DFT results

PBE with spin-orbit coupling, by independent particles and with the shift to HSE06's gap, where absorption reaches 1 per μm predicts that PtS2 (space group P21/c) (gap: HSE06, wavelength: 1550, thickness: 500) (remark: by direct transitions alone, 0.18 eV above the indirect gap) has an E(α = 1 μm⁻¹) with SOC of 2.57 eV.
r2SCAN+U gives Rb<sub>2</sub>CoO<sub>3</sub> (space group C2/m) a calculated direct band gap of 1.60 eV.
r2SCAN+U predicts that BaGd<sub>2</sub>CoO<sub>5</sub> (space group Immm) has an E<sub>form</sub> of -3.07 eV per atom.
DFT-PBE predicts that CsSmZnTe<sub>3</sub> (space group Cmcm) (remark: 4f levels left out) has a calculated direct band gap of 1.38 eV.
DFT (r2SCAN) gives Sr<sub>2</sub>Pt<sub>3</sub>O<sub>8</sub> (space group R-3m) an E<sub>form</sub> of -1.49 eV per atom.
DFT-PBEsol gives Eu2ZnO2Cl4 (space group P-4m2) a ΔE(f → empty bands) in the Hubbard-I limit of 8.5 eV.
DFT (r2SCAN) predicts that NbCo<sub>4</sub>Pt<sub>5</sub> (space group Pmmm) has a calculated band gap of 0.00 eV.
DFT (r2SCAN) gives Co21Sn2B6 (space group Fm-3m) (remark: the magnetic order is undecided) a net magnetization of 0.92 Bohr magnetons per atom. As measured, it has a saturation moment per atom of 0.514 μB (tau (Cr23C6 type), per Co atom, extrapolated to 0 K and infinite field).
DFT (r2SCAN) predicts that Na5LiSi2O7 (space group P1) has a density of 2.40 g/cm³, an energy above the lowest-energy combination of other phases of 39 meV/atom and a cohesive energy per atom of 4.81 eV per atom.
DFT (r2SCAN) predicts that KVCl<sub>3</sub> (space group P6<sub>3</sub>/mmc) has a net magnetization of 0.00 Bohr magnetons per atom.
DFT (r2SCAN) predicts that NbCrSi (space group P-62m) (NM calculation) has a volume of 13.9 Å³ per atom.
DFT-PBE predicts that U<sub>3</sub>Ir<sub>3</sub>Sb<sub>4</sub> (space group I-43d) has a maximum local magnetic moment of 1.62 μB, a saturation magnetization of 0.07 T, an abs(P(E<sub>F</sub>)) of 28 % and a lowest energy among non-FM spin configurations, referenced to FM of -9 meV per magnetic atom.
r2SCAN+U gives Na<sub>5</sub>Al<sub>3</sub>Cr<sub>2</sub>O<sub>10</sub> (space group C2/m) a volume of 9.7 Å³ per atom.
r2SCAN+U gives BaCo2O4 (space group P21) a maximum local magnetic moment of 2.69 μB, a saturation magnetization of 0.00 T and a lowest energy among non-FM spin configurations, referenced to FM of -275 meV per magnetic atom.
DFT-PBE predicts that AgFe2AsO6 (space group C2) has a net magnetization of 0.00 Bohr magnetons per atom.
G0W0 from r2SCAN predicts that RbGeBr<sub>3</sub> (space group R3m) (start: r²SCAN) has a smallest direct quasiparticle gap from G0W0 on top of r2SCAN of 1.87 eV and a direct QP gap minus fundamental QP gap (G_0W_0 from r2SCAN) of 0.00 eV.
r2SCAN+U gives BaCrSi<sub>2</sub>O<sub>6</sub> (space group P4/mmm) a maximum local magnetic moment of 2.86 μB, a saturation magnetization of 0.00 T and a lowest energy among non-FM spin configurations, referenced to FM of -381 meV per magnetic atom.
DFT (r2SCAN) predicts that half-Heusler URhSb has an E<sub>form</sub> of -0.77 eV per atom.
DFT (r2SCAN) predicts that Li<sub>6</sub>Cu<sub>2</sub>ZnO<sub>6</sub> (space group C2/m) has a density of 3.72 g/cm³, an energy above the lowest-energy combination of other phases of 29 meV/atom and a cohesive energy per atom of 4.01 eV per atom.
G0W0 from r2SCAN predicts that BaSrPI (space group R-3m) (gap: G0W0, wavelength: 450, thickness: 500) has a calculated G0W0 band gap to which the spectrum is shifted of 2.49 eV.
DFT-PBE gives RbLuTe2 (space group R-3m) a volume of 36.8 Å³ per atom.
DFT-PBE gives TiO<sub>2</sub> (space group Im-3m) an E<sub>form</sub> of -3.02 eV per atom. In the lab, TiO2 (rutile, P42/mnm) shows a formation enthalpy of -944 kJ/mol (298 K).
PBEsol+DMFT at 1200 K predicts that Y<sub>2</sub>TcO<sub>4</sub> (space group Cmce) (double counting: following, kelvin: 1200) has a magnetic-ion contribution to the states at the poorer edge of the DMFT gap (0 if there is no gap or a wide band sets it) of 0.0 %.
r2SCAN+rVV10 predicts that LuFeO3 (space group Pnma) has a density of 7.79 g/cm³, an energy above the lowest-energy combination of other phases of 15 meV/atom and a cohesive energy per atom of 6.44 eV per atom. Measurements on it find a density of 8.46 g/cm³ (single crystal, X-ray density, X-ray diffraction).